Simulation summary

[PET-OMAD-S (machine-learned potential)] RuNbCN [P-6m2]: G_VRH = 51.88 GPa, modulus of elasticity (Hill average) = 146.0 GPa, elastic stiffness c11 = 363.3 GPa, elastic stiffness c12 = 278.9 GPa, elastic stiffness c13 = 168.4 GPa, elastic stiffness c33 = 401.6 GPa
[HSEsol] ordered Sc0.5In0.5N [P3m1], -3% biaxial strain in the (0001) plane, other dimensions held: calculated lowest direct bandgap = 2.678 eV
[PBE] PbSnBi2 [P-6m2]: average v_F = 7.130 10⁵ m/s
[PBEsol] InGaO3 [Cm], +1% uniaxial strain along [001]: lattice constant a = 12.10 Å, b-axis lattice constant = 3.173 Å, c-axis length = 6.472 Å, density = 6.476 g/cc, ⟨d_NN⟩ = 1.955 Å, shortest Ga–neighbor distance in the first coordination shell = 1.871 Å